Computed values

Crystal & Symmetry & System & Theory & Remark & Result \\
\hline
YScTa2O8 & P2 & +1% uniaxial strain along [010] & DFT (PBE) & - & energy relative to the unstrained structure 0.425 meV atom⁻¹; uniaxial stress (tension positive) 1.108 GPa \\
STe2V2 & #187 & applied [1-100]–[11-20] shear of +3.6% & PET-OMat-S (machine-learned potential) & - & energy relative to the unstrained structure 0.974 meV atom⁻¹; shear stress τ 0.425 GPa \\
YSc4InN6 & Amm2 & -2.4% biaxial strain in the (001) plane & MACE-MPA-0 (machine-learned potential) & - & energy relative to the unstrained structure 10.83 meV atom⁻¹; mean in-plane stress σ∥ (positive = tensile) -5.232 GPa \\
Ge11Si & #156 & -0.75% uniaxial strain parallel to [11-20] & PET-OMat-S (machine-learned potential) & - & energy relative to the unstrained structure 0.506 meV atom⁻¹; uniaxial stress (tension positive) -0.881 GPa \\
Cd4Te5Zn & #44 & -3% (001) biaxial strain, out-of-plane dimension fixed & DFT (PBE) & - & energy relative to the unstrained structure 17.48 meV atom⁻¹; mean in-plane stress σ∥ (positive = tensile) -2.781 GPa \\
Hf2TaY & #25 & -1.6% (001) biaxial strain & PET-OMat-S (machine-learned potential) & - & energy relative to the unstrained structure 4.574 meV atom⁻¹; mean in-plane stress σ∥ (positive = tensile) -2.013 GPa \\
ScInGa2O6 & R3 & +1.5% biaxial strain in the (0001) plane & MACE-MPA-0 (machine-learned potential) & - & energy relative to the unstrained structure 5.439 meV atom⁻¹; mean in-plane stress σ∥ (positive = tensile) 5.083 GPa \\
Cd2SeTe & #156 & +3% (0001) biaxial strain & DFT (PBE) & doubtful & energy relative to the unstrained structure 11.42 meV atom⁻¹ \\